DFT results

HCOOH* → HCOO* + H* on ethylbenzene-precovered Ru(0001) (1.3 molecules/nm²), 1.59 nm² cell, PhEt: ethylbenzene by rev-vdW-DF2 (remark: this method missed its lab check on clean surfaces' barriers; the clean surface's cell may differ in width) → energy of the transition state less that on the clean surface, both relative to the gas 0.00 eV
splitting of Mo(C6H6)(CO)* into Mo(C6H6)* and CO* on the (110) face of molybdenum with preadsorbed oxygen at 8.0 × 10¹⁴ cm⁻², lateral cell area: 1.12 nm² by r2SCAN+rVV10//rev-vdW-DF2 (remark: the same calculation in rev-vdW-DF2 missed its lab check on clean surfaces' barriers; the barrier may be too high, as the path starts above the reactants' lowest state; the layer rearranges into a higher form than its reference, and a lower one may exist; the clean surface was searched harder than the layer; it binds differently on the clean surface) → energy of the transition state less that on the clean surface, both relative to the gas 1.97 eV